Calculated properties

Crystal  Symmetry  System  Functional  Remark  Result
BeO  P63mc  K migration by the interstitial mechanism, wurtzite, charge +1  r2SCAN  -  (0 0 1) in-plane migration barrier 1.13 eV; 3D migration energy Em (upper bound) 1.41 eV
cubic DyAs (dysprosium arsenide)  Fm-3m  neutral arsenic monovacancy, arsenic chemical potential at its upper limit  r2SCAN  -  defect formation energy without geometry optimisation 3.83 eV
chalcopyrite zinc silicon arsenide(101)  I-42d  a half-occupied layer of As termination above Zn  r2SCAN  -  unoccupied surface-state depth (Ec − Ess) 0.26 eV; tensile surface stress τ averaged over in-plane directions 1.8 N/m
CsCl-type ZrPd(111)  -  a half-occupied layer of Zr termination above Pd  r2SCAN  -  work function Φ 3.21 eV
monoclinic RbVO(P2O7)  P21/c  substitutional titanium on the vanadium site  r2SCAN with HSE06 band edges  -  transition level ε(+/0) measured from the VBM 1.05 eV; donor ionization energy (+/0) 2.44 eV; acceptor ionization energy (0/-) 1.62 eV; transition level ε(0/-) measured down from the CBM 1.87 eV
trigonal MnNi3Al2 intermetallic  P-3m1  (10-10) surface plane, NiAl termination above MnNi  r2SCAN  -  specific surface energy 2.26 J m-2
triclinic vanadium sulfide V7S8(-221)  P-1  V2S2 (out of V7S8) termination above V7S8  r2SCAN  -  work function Φ 4.36 eV
orthorhombic perovskite yttrium cobaltite  -  substitutional magnesium on the yttrium site  HSE06  further charges may be stable  acceptor ionization energy (0/-) 0.91 eV; transition level ε(0/-) measured down from the CBM 2.26 eV